Calculated properties

NbNi7 [Fm-3m]; DFT (r2SCAN) (remark: doubtful: it includes the strain energy of another functional's geometry); E_f -0.05 eV/atom
Cr6FeCoB4 [Amm2], (001)-plane biaxial strain: +0.8%; PET-OMat-S (machine-learned potential); cell volume per atom 9.3 Å^3/atom
Ba3CaTi4O10 [I4/mmm]; DFT-PBEsol; E_f -2.95 eV/atom
KZnCdBO3Cl2 [R3], P = 0.5 GPa; PBEsol0; calculated band gap 5.42 eV